Q: What does r2SCAN-L give for neutral V_{Pd} in CaPd₃S₄ (Pm3̄n, cubic) (32-atom supercell, referenced to the pure elements)?
A: The defect formation energy is 2.31 eV.

Q: What does optB88-vdW give for a neutral Ag-on-Cu antisite in Ag2Cu (P4/mmm) (24-atom cell, Ag-rich) (remark: doubtful: it includes the strain energy of another functional's geometry)?
A: The defect formation energy is 0.33 eV.

Task: estimate the DFT-PBEsol result for neutral V_{Sn} in Cd₃SnSe₄ (P4/mmm, tetragonal) (32-atom supercell, referenced to the pure elements).
Answer: defect formation energy 0.76 eV

Q: What does SevenNet-l3i5 (machine-learned potential) give for neutral V_{Ir} (site 3 of 3) in W₂Mo₂Ir₃Pt (Pmm2, orthorhombic) (32-atom supercell, referenced to the pure elements)?
A: The defect formation energy is 2.75 eV.

Task: estimate the DFT-r2SCAN result for neutral In_{P} (site 1 of 4) in In₂GaP₃ (Pmm2, orthorhombic) (24-atom supercell, referenced to the pure elements) (remark: doubtful).
Answer: defect formation energy 2.76 eV

Task: estimate the PET-OMAD-S (machine-learned potential) result for neutral V_{Pd} (site 2 of 4) in Y₂ZrPd₉ (P4/mmm, tetragonal) (24-atom supercell, referenced to the pure elements).
Answer: defect formation energy 1.59 eV

Task: estimate the DFT-HSE06 result for a neutral Ti vacancy in TiRu2IrCo4 (C2/m) (32-atom cell, from the pure elements) (remark: doubtful: it includes the strain energy of another functional's geometry).
Answer: defect formation energy -12.77 eV

Q: What does WC give for neutral V_{Lu} in LuH₂O₂Cl (P2₁/m, monoclinic) (24-atom supercell, referenced to the pure elements) (remark: doubtful: it includes the strain energy of another functional's geometry)?
A: The defect formation energy is 13.47 eV.